Simulation summary

In₃GaP₂As₂ [Cmm2] by HSE06 => average volume per atom 26 Å³ per atom
Ta₃Nb₄Co₆ [R-3m], biaxially strained by -0.75% in the (0001) plane by r2SCAN => average DOS within approximately ±0.4 eV of the Fermi level 0.978 states/eV per atom, elastic strain energy 2.313 meV per atom, average in-plane stress (σ_xx + σ_yy)/2 (tensile > 0) -3.138 GPa
Ta₄Rh₅P₅ [I-4], at a pressure of 4 GPa by PBE0 => calculated lowest direct bandgap 2.549 eV
Zr₅W₃ [P4/mmm], in the Ta₅W₃ lattice by MN15-L => average DOS within approximately ±0.2 eV of the Fermi level 1.337 states/eV per atom
Rh2CoNiAl4 [R-3m], on the lattice of Rh2CoPtAl4 by HSE06 => average DOS within approximately ±0.2 eV of the Fermi level 0.218 states/eV per atom, spin polarization ratio near the Fermi energy 36.25 %, max. atomic spin moment m_s 1.649 μ_B
WCo₄Al₅ [P4/mmm] by PET-OMat-S (machine-learned potential) => bulk modulus B 182 GPa
Ti₅Mo₄Ni [P4/mmm] by MACE-MPA-0 (machine-learned potential) => E_form -0.1 eV/atom
SrPdSe [I4₁md] by vdW-DF2 => average DOS within approximately ±0.2 eV of the Fermi level 0.129 states/eV per atom